Q: What does RPBE give for Mo diffusion along the Σ7 (21-30)[0001] symmetric tilt grain boundary in hcp Ru (remark: the same calculation in r2SCAN missed its lab check; may depend on the cell's width)?
A: The sum of migration energy along [0001] and any defect formation energy is 2.38 eV, the activation energy difference relative to bulk diffusion, along the easiest direction is -2.51 eV and the Qgb − Qv + E_seg (minimum over directions, E_seg < 0 for segregation) is -2.87 eV.

Q: What does ωB97M-V/SMD//B3LYP-D4 give for the aqueous-phase Si–O bond-breaking reaction between H₃PO₄ and Si(OH)₃-OH (1 M etchant, 4 more waters treated explicitly, associative channel) (remark: this method missed its lab check)?
A: The Gibbs energy of activation at 25 °C taken as the largest increase from the reactants or any preceding minimum is 67.5 kJ mol⁻¹, the per-bond log10 TST rate (rate in s⁻¹) for 1 M etchant at T = 25 °C is 1.0 and the log10 of the bimolecular Eyring rate constant per bond (L mol⁻¹ s⁻¹, 25 °C, dilute limit) is 1.0.

Task: estimate the r2SCAN+rVV10 result for the reaction O-H* + VOCl3 → O-VOCl2* + HCl (first ligand exchange) on hydroxylated α-Al₂O₃(0001) surface (15.3 bridging OH nm⁻²) (lateral cell area of 1.37 nm²) (remark: the saddle covers only a later part of the step).
Answer: zero point energy correction to the activation barrier from the path's start -0.06 eV and ZPE correction to the transition state energy, referenced to the separated reactants -0.07 eV

Task: estimate the r2SCAN result for a Ga atom (neighbours O at 1.85, 1.91, 2.04 and 2.09 Å; H at 1.62 Å; nearest metal In at 3.07 Å; 1.62 Å from the defect) at an O vacancy holding one H (charge -1; as H on metal; the missing O was bonded to 2 In and 1 Ga; nearest metals Ga at 1.9 Å, In at 2.3 Å, In at 2.3 Å, In at 3.3 Å and In at 3.5 Å) in amorphous mixed oxide of indium, gallium and zinc in the atomic proportions 3:2:1 (remark: not checked against measurements; a learned potential made the glass; it may ionize in a larger cell; metals trap two of the electrons, and in HSE06 such forms are almost never as stable as charge +1; without the cell's charged background, about 0.2 eV higher per unit of positive charge; with the core hole its sign may differ).
Answer: initial-state Ga 1s core-level binding energy shift relative to the Ga average in the defect-free film 0.01 eV and initial-state chemical shift of the Ga 1s XPS binding energy from the same atom's defect-free value 0.45 eV

Q: What does rev-vdW-DF2 give for an ordered monolayer of the aminosilane C10H17NSi (O-H* + R-SiMe2(NMe2) → O-SiMe2R* + HNMe2, R = phenyl) on hydroxylated m-HfO₂ (001) facet with 7.6 bridging OH groups per nm² (2.53 molecules/nm², 2 per cell) (remark: not checked against measurements)?
A: The reaction energy per molecule relative to the uncoated surface and gas-phase molecules (negative = favorable) is -0.89 eV and the grafting energy per unit area from the vapour onto the ungrafted surface (negative = favourable) is -2.3 eV/nm².

Q: What does RPBE give for an ordered alloy with gold at a site fraction x = 1/16 on the tungsten sublattice of W (Im3̄m, No. 229) (charge-neutral W₁₅Au cell with Pm-3m symmetry, uniaxial tensile loading along [100], all other stress components relaxed to zero)?
A: The true stress at 1% tensile strain is 3.00 GPa, the true stress at 2.5% tensile strain is 6.99 GPa, the true stress at 5% tensile strain is 12.5 GPa, the true stress at 7.5% tensile strain is 16.4 GPa, the true stress at 10% tensile strain is 18.2 GPa and the true stress at 12.5% tensile strain is 18.5 GPa.

Task: estimate the PBEsol ΔSCF on r2SCAN+rVV10 geometries result for a Cl atom (in ClH2Si; bonded to Si) of reacted SiH2Cl2 (split into ClFH2Si (with F from the slab, with no bond to the surface) and Cl (on Zn)) on fluorinated ZnO(101̄0) surface of wurtzite, 11.9 F per nm² (adsorption density 0.75 nm⁻²) (remark: its lab check passed, but had no case like this; the surface is metastable, as it has a lower form; other products may be lower).
Answer: Cl 2p3/2 core ionization energy (relative to the vacuum level of the surface with no adsorbate, calibrated using one experimental peak) 206.13 eV

Task: estimate the PBEsol result for a single Al adatom on monolayer MoSe₂ (remark: the same calculation in r2SCAN+rVV10 missed its lab check on barriers; the program warned about an electronic state).
Answer: hopping barrier along the easiest diffusion direction 0.267 eV

Task: estimate the r2SCAN result for boron-site aluminum paired with a nitrogen antisite on the boron site in h-BN (P6₃/mmc, No. 194) (0 charge state, lattice parameters fixed at experimental values).
Answer: Bader charge of one B atom 3.8 Å from the defect center 2.22 e and Bader charge of one B atom 4.0 Å from the defect center 2.21 e

Task: estimate the HSE06 result for interstitial W in MgZn7Se8 (F-43m) (an ordered alloy) (remark: a lower state may be missing; this method missed its lab check).
Answer: highest stable defect charge state 3 e and lowest stable charge state 0.00 e

Task: estimate the r2SCAN result for a Zn atom (bonded to 4 O; 2.10 Å from the defect) at an O vacancy (charge +2; the missing O was bonded to 2 Ga and 2 Zn; nearest metals Zn at 2.1 Å, Ga at 2.5 Å, Zn at 2.5 Å, Ga at 3.3 Å and Ga at 3.3 Å) in amorphous mixed oxide of indium, gallium and zinc in the atomic proportions 1:3:6 (remark: not checked against measurements; a learned potential made the glass; includes a lasting rearrangement of the glass; without the cell's charged background, about 0.2 eV higher per unit of positive charge; with the core hole its sign may differ).
Answer: initial-state Zn 1s core-level binding energy shift relative to the Zn average in the defect-free film 0.30 eV and initial-state chemical shift of the Zn 1s XPS binding energy from the same atom's defect-free value 0.04 eV

Q: What does r2SCAN give for a substitutional magnesium atom paired with a vacancy in diamond (C) (minimum-energy configuration at every charge state) (remark: the spin is unsure)?
A: The (-/0) defect level above the top of the valence band is 1.85 eV, the pressure coefficient of ε(0/-1) − EV is 0 meV/GPa and the pressure coefficient of the (0/-1) transition level relative to the conduction band, as depth below the CBM is 5 meV/GPa.

Task: estimate the HSE06 result for Al on Ti's site in tetragonal SrTiO3 (I4/mcm) (net spin 1 μB at charge 0 and 0 μB at charge -1) (remark: one charge is never the lowest (negative U); depends on the cell's size; may include a distortion of the host itself; such barriers missed their lab check, and real ones can be far lower).
Answer: classical electron trapping barrier from configuration-coordinate potential energy curves, defect charge 0 before capture 0.82 eV

Task: estimate the PBEsol result for the band of the Si-O stretch of OH bonded to Si (the lower in wavenumber of 2 such; one mode per cell) at the reacting site before the step O-H* + O-Si(nPr)Cl2* → (O)2Si(nPr)Cl* + HCl (earlier: Si(nPr)Cl3 binds at O-H and loses Cl as HCl) on a-SiO₂ surface at a coverage of 4.1 OH/nm² (A_cell = 1.5 nm²) (remark: not checked against measurements; one small patch, and a learned potential made the glass).
Answer: IR band intensity per simulation cell (electric field along the surface normal) 7.9 km/mol

Task: estimate the r2SCAN result for an In atom (bonded to 6 O; 3.27 Å from the defect) at interstitial H (charge -1; as H on metal; nearest metals In at 1.9 Å, In at 2.0 Å, Ga at 2.7 Å, In at 3.2 Å and In at 3.2 Å) in amorphous In-Ga oxide (In:Ga = 3:1) (remark: not checked against measurements; a learned potential made the glass; usually not the lowest form at this charge; includes a lasting rearrangement of the glass; without the cell's charged background, about 0.2 eV higher per unit of positive charge; with the core hole its sign may differ).
Answer: initial-state In 1s core-level binding energy shift relative to the In average in the defect-free film 0.41 eV and initial-state chemical shift of the In 1s XPS binding energy from the same atom's defect-free value 0.06 eV

Task: estimate the ωB97M-V//ωB97X-D3(BJ) result for the insertion channel of the gas-phase GeH₂ + RhCl₃ reaction leading to Rh(GeH₂Cl)Cl₂.
Answer: Eckart tunneling coefficient of the highest-lying TS along the singlet reaction path at 100 °C 1, Eckart tunneling coefficient of the highest-lying TS along the singlet reaction path at 200 °C 1, Eckart tunneling coefficient of the highest-lying TS along the singlet reaction path at 300 °C 1 and Eckart tunneling coefficient of the highest-lying TS along the singlet reaction path at 400 °C 1

Task: estimate the r2SCAN result for a Zn atom (bonded to 4 O; 2.69 Å from the defect) at an O vacancy holding one H (charge -1; as H on metal; the missing O was bonded to 2 In and 1 Ga; nearest metals In at 2.0 Å, In at 2.1 Å, Ga at 2.1 Å, Zn at 2.7 Å and Zn at 3.2 Å) in amorphous mixed oxide of indium, gallium and zinc in the atomic proportions 2:1:1 (remark: such values missed their lab check; a learned potential made the glass; it may ionize in a larger cell; metals trap two of the electrons, and in HSE06 such forms are almost never as stable as charge +1).
Answer: ⁶⁷Zn quadrupole coupling C_Q (eQV_zz/h) -22.3 MHz and asymmetry ηQ of the quadrupole coupling tensor 0.74

Task: estimate the rev-vdW-DF2 result for atomic H on acac-precovered Ir(211) (1.6 acac/nm²) (1.82 nm² cell, acac: acetylacetonate) (remark: the layer has a lower arrangement that the search missed; the search may have missed a lower arrangement of the layer).
Answer: net adsorbate charge (Bader partitioning of the electron density) -0.17 e, ΔΦ (after minus before adsorption) 0.01 eV and largest harmonic frequency of the adsorbed species 1388 cm^-1

Q: What does r2SCAN+rVV10 with PBEsol's Born charges and ε∞ give for a rutile TiO₂ supercell (16 formula units) with 1 W substituting for Ti and 2 N for O (most favourable arrangement found, vanishing stress tensor, Fmm2, reference rutile axes a ≤ b, single domain at 0 K, mechanically clamped) (remark: this method missed its lab check; the cell is polar, so this may be a frozen ferroelectric's response; undoped rutile TiO2 comes out much too soft)?
A: The b-axis large-signal dielectric constant κ for a ±1 MV/cm field swing is 210, the change in polarization along b on applying 1 MV/cm is 18.51 μC/cm2 and the energy storage density at 1 MV/cm along b is 7.32 J/cm³.

Task: estimate the r2SCAN result for lanthanum-site aluminum paired with lanthanum-site zirconium in A-type La₂O₃ (charge state -1) (remark: such values missed their lab check).
Answer: initial-state contribution to the O 1s XPS binding-energy shift from the pristine crystal, averaged over 2 atoms 4.1 Å from the defect centre -0.41 eV and O 1s EB(defective) − EB(pristine) in the initial-state picture for an atom 5.3 Å from the defect centre -0.30 eV

Task: estimate the r2SCAN result for an O atom (bonded to 3 In; 2.69 Å from the defect) at an O vacancy (charge 0; the missing O was bonded to 3 In and 1 Ga; nearest metals Ga at 1.6 Å, In at 1.8 Å, In at 2.6 Å, In at 2.7 Å and Ga at 3.2 Å) in amorphous mixed oxide of indium, gallium and zinc in the atomic proportions 1:4:1 (remark: not checked against measurements; a learned potential made the glass; with the core hole its sign may differ).
Answer: initial-state O 1s core-level binding energy shift relative to the O average in the defect-free film -0.55 eV and initial-state chemical shift of the O 1s XPS binding energy from the same atom's defect-free value 0.15 eV

Q: What does PBE0-D3(BJ)//ωB97X-D3(BJ) give for the gas-phase dissociative ionization e⁻ + Hf(SiH3)(NMe2)3 → Hf(NMe2)3⁺ + SiH3 + 2 e⁻ (remark: not checked against measurements)?
A: The thermochemical threshold Eth(0 K) is 8.30 eV.

Q: What does transition-state theory on HSE06-D3(BJ)//r2SCAN+rVV10 with a ωB97M-V cluster correction give for the etch step (*Ge)(*GeH)2Ge• + CCl4(g) → (*Ge)(*GeH)2GeCl + CCl3(g) (the dangling bond taking Cl from CCl4) on (110) surface of germanium with every outermost atom terminated by a single hydrogen atom (1.36 nm² slab model) (remark: r2SCAN+rVV10 missed its lab check on barriers; semilocal DFT tends to lower or remove radicals' barriers)?
A: The log10 of the reaction rate per free site in s⁻¹ from the gas phase at 1 Torr and 25 °C is 4.3, the log10 of the reaction rate per free site in s⁻¹ from the gas phase at 1 Torr and 250 °C is 3.3, the log10 of the reaction rate per free site in s⁻¹ from the gas phase at 1 Torr and 600 °C is 2.9, the log₁₀ of the surface reaction rate constant k (s⁻¹) from the adsorbed state at 25 °C is 10.4, the log₁₀ of the surface reaction rate constant k (s⁻¹) from the adsorbed state at 250 °C is 11.2 and the log₁₀ of the surface reaction rate constant k (s⁻¹) from the adsorbed state at 600 °C is 11.7.

Q: What does r2SCAN+rVV10 give for a twofold-coordinated O with a dangling bond (bonded to two Al) near the a-Al₂O₃/monolayer-MoS₂ interface (1.7 Å into the amorphous Al2O3 from interface 1, total charge 0, reaction: O-H + H′2 → O-H′ + HH′) (remark: one path at one site in one model; an end point may not be fully relaxed; more than one step, with one saddle converged; the path dips below its start; only H's modes are counted; not checked against measurements)?
A: The zero-point energy contribution to the forward reaction barrier for hydrogen (¹H) is -0.099 eV, the change in forward barrier height due to zero-point energy, deuterated is -0.070 eV, the ZPE correction to the reverse activation energy (H) is -0.070 eV, the ΔZPE of the reverse barrier with deuterium is -0.050 eV, the reaction ZPE change, products minus reactants, with ¹H is -0.029 eV and the ΔE_ZPE (reaction, D) is -0.020 eV.

Task: estimate the ωB97M-V//ωB97X-D3(BJ) result for the vapor-phase ligand metathesis of ZrH₂Cl₂ with SiH₄ giving ZrH₃Cl and SiH₃Cl.
Answer: transmission coefficient κ (Eckart tunneling, highest TS, 100 °C) 1, transmission coefficient κ (Eckart tunneling, highest TS, 200 °C) 1, transmission coefficient κ (Eckart tunneling, highest TS, 300 °C) 1 and transmission coefficient κ (Eckart tunneling, highest TS, 400 °C) 1

Task: estimate the G0W0@ωB97X-D3(BJ)//ωB97X-D3(BJ) result for gaseous NbCl4(NHtBu) (name: (tert-butylamido)tetrachloroniobium) (remark: not checked against measurements).
Answer: binding energy of occupied level 25 counted down from the HOMO, degenerate levels counted once 28.4 eV

Q: What does rev-vdW-DF2 give for SiH₃SiH₂SiH₂ on Ru/Si-terminated CsCl-type RuSi(110) precovered with 12.3 O atoms per square nanometre (lateral cell area: 0.97 nm²) (remark: the surface itself rearranges; the layer rearranges into a lower form than its reference; the search may have missed a lower arrangement of the layer; may include a further rebuilding of the surface)?
A: The net adsorbate charge (Bader partitioning of the electron density) is 0.25 e, the ΔΦ (after minus before adsorption) is -0.18 eV and the largest harmonic frequency of the adsorbed species is 2180 cm^-1.

Q: What does r2SCAN give for an H atom (neighbours Zn at 1.73 Å (which has 4 O), In at 1.84 Å (5 O); nearest O at 2.42 and 2.50 Å) at an O vacancy with one H 2.3 Å away (charge 0; as H on metal; the missing O was bonded to 2 In and 1 Ga; the metals nearest to the vacant site are Ga at 1.6 Å, In at 1.9 Å, In at 3.3 Å, In at 3.4 Å and Ga at 3.6 Å) in amorphous mixed oxide of indium, gallium and zinc in the atomic proportions 2:3:1 (remark: a learned potential made the glass; this form is never the stable one in HSE06)?
A: The s-orbital spin population in the atom's PAW sphere is 0.011 electrons.

Task: estimate the ωB97M-V//ωB97X-D3(BJ) result for gas-phase RuOF₄ + HN(CH₃)₂ ⟶ RuO(N(CH₃)₂)F₃ + HF.
Answer: transmission coefficient κ (Eckart tunneling, highest TS, 100 °C) 1, transmission coefficient κ (Eckart tunneling, highest TS, 200 °C) 1, transmission coefficient κ (Eckart tunneling, highest TS, 300 °C) 1 and transmission coefficient κ (Eckart tunneling, highest TS, 400 °C) 1

Q: What does LAK + defect scattering theory give for interstitial N next to a vacancy of Al in Al8Mo3 (C2/m) (vacancy on the 4i Al site whose nearest neighbor is Al at 2.68 Å, cell with β = 101°) (remark: not checked against measurements; only the initial slope, as a whole at.% may add far less; may not be converged with the cell's size)?
A: The isotropic average of the dilute-limit defect resistivity per at.% is 4760 μΩ cm per at.%.

Q: What does LAK on r2SCAN geometries give for a Ga atom (bonded to 4 O; 2.80 Å from the defect) at interstitial H (charge -1; as a hydroxyl; nearest metals Zn at 2.4 Å, Zn at 2.5 Å, Zn at 2.5 Å, Zn at 2.6 Å and Ga at 2.8 Å) in amorphous GaZnO_x (Ga/Zn = 1/5) (remark: such values missed their lab check; a learned potential made the glass; metals trap two of the electrons, and in HSE06 such forms are almost never as stable as charge +1; includes a lasting rearrangement of the glass)?
A: The quadrupole interaction constant C_Q of the ⁷¹Ga nucleus is -14.0 MHz.

Task: estimate the r2SCAN result for V_O + H near the interface of a-Hf₀.₅Zr₀.₅O₂ on a-SiO₂ (1.2 Å into the a-Hf₀.₅Zr₀.₅O₂ from interface 1) (remark: one site in one model; a metastable level in HSE06; the passivant doesn't stay bonded at the defect; includes a wider rearrangement of the stack; the same calculation in HSE06 missed its lab check).
Answer: (+3/+2) charge transition level above the a-Hf₀.₅Zr₀.₅O₂ VBM 3.91 eV